ordered Hg₀.₄Cd₀.₄Zn₀.₂Te (space group C2) / DFT-HSE06 / calculated band gap 0.9 eV
Ag₂PdP₂O₇ (space group C2/c) / DFT-HSE06 / calculated direct gap Eg^dir 3.33 eV / calculated band gap in the presence of spin-orbit coupling 3.20 eV
tetragonal BaTiO₃ (space group P4mm) / r2SCAN+rVV10 / vertical energy gap from the conduction band edge to the next band up 0.38 eV / smallest separation ΔE_min to the next band for near-edge hole states 0.16 eV / lowest hole effective mass in any crystal direction 1.06 m0 / absolute VBM offset between spin channels 0.00 eV / separation ΔE between the top valence band and the next lower band at the hole band edge 0.26 eV
La₄AuTe₃ (space group Cmmm) / DFT-r2SCAN (remark: the magnetic order is undecided) / total magnetic moment per atom 0.1 μ_B/atom